Simulation summary

Calculations on an O atom (bonded to 2 Ga and 1 Zn at 1.82 to 1.93 Å) in amorphous gallium zinc oxide with an atomic Ga:Zn ratio of 5:1 (defect-free, melt-quenched sample 3) with r²SCAN with semicore states (remark: such values missed their lab check; a learned potential made the glass) yield a ¹⁷O NMR quadrupolar coupling parameter C_Q of 5.47 MHz.
With r2SCAN, we obtain for an O atom (bonded to 1 In, 2 Ga and 1 Zn; 3.57 Å from the defect) at interstitial H (charge -1; as H on metal; nearest metals Ga at 1.6 Å, Ga at 2.7 Å, Ga at 2.9 Å, Zn at 3.2 Å and Zn at 3.4 Å) in amorphous In-Ga-Zn oxide (In:Ga:Zn = 1:2:1) (remark: such values missed their lab check; a learned potential made the glass; usually not the lowest form at this charge) a ¹⁷O NMR quadrupolar coupling parameter C_Q of -1.21 MHz and a quadrupole asymmetry parameter η of 0.22.
Calculations on an O atom (bonded to 2 In and 1 Zn; 3.54 Å from the defect) at an O vacancy (charge +2; the missing O was bonded to 3 In and 1 Zn; nearest metals Zn at 2.0 Å, In at 2.2 Å, In at 2.6 Å, Zn at 2.8 Å and In at 3.2 Å) in a-In–Ga–Zn–O with cation ratio In:Ga:Zn = 2:1:2 with r2SCAN (remark: such values missed their lab check; a learned potential made the glass) yield a ¹⁷O NMR quadrupolar coupling parameter C_Q of 4.61 MHz and a quadrupole asymmetry parameter η of 0.16.
Calculations on an O atom (bonded to 1 Ga and 2 Zn; to 1 Ga and 3 Zn without the defect; 2.82 Å from the defect) at an O vacancy (charge +2; the missing O was bonded to 1 Ga and 3 Zn; nearest metals Ga at 2.1 Å, Zn at 2.7 Å, Zn at 2.8 Å, Zn at 2.9 Å and Ga at 3.2 Å) in amorphous Ga-Zn oxide (Ga:Zn = 1:1) with r2SCAN (remark: such values missed their lab check; a learned potential made the glass; includes a lasting rearrangement of the glass) yield a ¹⁷O NMR quadrupolar coupling parameter C_Q of -4.49 MHz and a quadrupole asymmetry parameter η of 0.71.
With LAK on r²SCAN geometries, we obtain for an O atom (bonded to 1 In and 3 Zn; 3.37 Å from the defect) at an O vacancy holding one H (charge -1; as H on metal; the missing O was bonded to 3 In and 1 Zn; nearest metals Zn at 1.7 Å, In at 1.9 Å, In at 2.7 Å, Zn at 3.1 Å and In at 3.2 Å) in a-In–Ga–Zn–O with cation ratio In:Ga:Zn = 5:1:6 (remark: such values missed their lab check; a learned potential made the glass; metals trap two of the electrons, and in HSE06 such forms are almost never as stable as charge +1) a ¹⁷O NMR quadrupolar coupling parameter C_Q of -1.80 MHz.
With LAK on r²SCAN geometries, we obtain for an O atom (bonded to 1 In, 1 Ga and 1 Zn; 3.98 Å from the defect) at an O vacancy holding one H (charge -1; as H on metal; the missing O was bonded to 1 In, 1 Ga and 2 Zn; nearest metals In at 1.7 Å, Zn at 2.1 Å, Zn at 2.2 Å, Ga at 2.6 Å and Ga at 3.5 Å) in a-In–Ga–Zn–O with cation ratio In:Ga:Zn = 1:1:2 (remark: such values missed their lab check; a learned potential made the glass; metals trap two of the electrons, and in HSE06 such forms are almost never as stable as charge +1) a ¹⁷O NMR quadrupolar coupling parameter C_Q of 5.33 MHz.
Calculations on an O atom (of a hydroxyl; neighbours Ga at 1.90 Å (which has 4 O), Zn at 2.00 Å (5 O); H at 1.000 Å; 1.0 Å from the defect) at interstitial H (charge +1; as a hydroxyl; nearest metals Ga at 2.2 Å, Ga at 2.4 Å, Zn at 2.5 Å, In at 3.0 Å and In at 3.0 Å) in a-In–Ga–Zn–O with cation ratio In:Ga:Zn = 3:2:1 with r2SCAN (remark: such values missed their lab check; a learned potential made the glass) yield a ¹⁷O NMR quadrupolar coupling parameter C_Q of 5.89 MHz and a quadrupole asymmetry parameter η of 0.49.
With r2SCAN, we obtain for an O atom (bonded to 3 Ga; 3.61 Å from the defect) at interstitial H (charge -1; as a hydroxyl; nearest metals Ga at 2.3 Å, Ga at 2.6 Å, In at 2.7 Å, Ga at 2.8 Å and Ga at 3.1 Å) in amorphous indium gallium oxide with an atomic In:Ga ratio of 1:5 (remark: such values missed their lab check; a learned potential made the glass; metals trap two of the electrons, and in HSE06 such forms are almost never as stable as charge +1) a ¹⁷O NMR quadrupolar coupling parameter C_Q of 6.00 MHz and a quadrupole asymmetry parameter η of 0.23.
With LAK on r²SCAN geometries, we obtain for an O atom (bonded to 4 In at 2.14 to 2.24 Å) in amorphous In-Ga-Zn oxide (In:Ga:Zn = 3:1:1) (defect-free, quenched sample 6) (remark: such values missed their lab check; a learned potential made the glass) a ¹⁷O NMR quadrupolar coupling parameter C_Q of -1.68 MHz.
Calculations on an O atom (bonded to 1 Ga and 2 Zn; 2.73 Å from the defect) at interstitial H (charge +1; as a hydroxyl; nearest metals Zn at 2.5 Å, Ga at 2.5 Å, Zn at 2.5 Å, Zn at 2.6 Å and Zn at 2.7 Å) in amorphous gallium zinc oxide with an atomic Ga:Zn ratio of 1:5 with LAK on r²SCAN geometries (remark: such values missed their lab check; a learned potential made the glass) yield a ¹⁷O NMR quadrupolar coupling parameter C_Q of 4.78 MHz.
With r2SCAN, we obtain for an O atom (bonded to 2 Ga; to 3 Ga without the defect; 2.53 Å from the defect) at an O vacancy (charge +2; the missing O was bonded to 3 Ga; nearest metals Ga at 2.4 Å, Ga at 2.5 Å, Ga at 2.7 Å, Ga at 3.1 Å and Ga at 3.7 Å) in amorphous Ga2O3 (remark: such values missed their lab check; a learned potential made the glass; includes a lasting rearrangement of the glass) a ¹⁷O NMR quadrupolar coupling parameter C_Q of 4.90 MHz and a quadrupole asymmetry parameter η of 0.65.
Calculations on an O atom (bonded to 1 In and 2 Zn; to 2 In and 2 Zn without the defect; 2.59 Å from the defect) at an O vacancy (charge +2; the missing O was bonded to 3 In and 1 Zn; nearest metals In at 2.3 Å, Zn at 2.4 Å, In at 2.7 Å, In at 2.8 Å and In at 3.0 Å) in amorphous In-Zn oxide (In:Zn = 2:1) with r2SCAN (remark: such values missed their lab check; a learned potential made the glass; includes a lasting rearrangement of the glass) yield a ¹⁷O NMR quadrupolar coupling parameter C_Q of 3.57 MHz and a quadrupole asymmetry parameter η of 0.16.
With HSE06 on r²SCAN geometries, we obtain for an O atom (bonded to 1 In and 2 Ga; 2.98 Å from the defect) at interstitial H (charge -1; as H on metal; nearest metals In at 1.8 Å, In at 1.8 Å, Ga at 3.0 Å, Ga at 3.1 Å and In at 3.3 Å) in amorphous indium gallium oxide with an atomic In:Ga ratio of 2:1 (remark: such values missed their lab check; a learned potential made the glass; usually not the lowest form at this charge) a ¹⁷O NMR quadrupolar coupling parameter C_Q of 5.77 MHz.
Calculations on an O atom (bonded to 3 In and 1 Zn; 2.87 Å from the defect) at an O vacancy (charge 0; the missing O was bonded to 3 In and 1 Zn; nearest metals In at 1.7 Å, Zn at 1.9 Å, In at 2.5 Å, In at 2.6 Å and In at 3.2 Å) in a-In–Ga–Zn–O with cation ratio In:Ga:Zn = 2:1:3 with LAK on r²SCAN geometries (remark: such values missed their lab check; a learned potential made the glass; includes a lasting rearrangement of the glass; the sign means little, as η is near 1) yield a ¹⁷O NMR quadrupolar coupling parameter C_Q of -2.23 MHz.
Calculations on an O atom (bonded to 1 In and 3 Zn; 2.98 Å from the defect) at an O vacancy (charge 0; the missing O was bonded to 2 In and 2 Zn; nearest metals Zn at 1.8 Å, In at 2.2 Å, In at 2.2 Å, Zn at 2.4 Å and Zn at 3.1 Å) in amorphous indium zinc oxide with an atomic In:Zn ratio of 1:3 with HSE06 on r²SCAN geometries (remark: such values missed their lab check; a learned potential made the glass; it may ionize in a larger cell) yield a ¹⁷O NMR quadrupolar coupling parameter C_Q of -2.55 MHz.
Calculations on an O atom (neighbours In at 2.10 Å (which has 5 O), In at 2.16 Å (5 O), In at 2.20 Å (5 O), In at 2.62 Å (6 O); 2.66 Å from the defect) at an O vacancy holding one H (charge +1; as H on metal; the missing O was bonded to 2 In and 2 Zn; nearest metals Zn at 2.0 Å, In at 2.1 Å, Zn at 2.1 Å, In at 2.5 Å and Zn at 2.9 Å) in amorphous indium zinc oxide with an atomic In:Zn ratio of 1:2 with r2SCAN (remark: such values missed their lab check; a learned potential made the glass) yield a ¹⁷O NMR quadrupolar coupling parameter C_Q of -1.73 MHz and a quadrupole asymmetry parameter η of 0.65.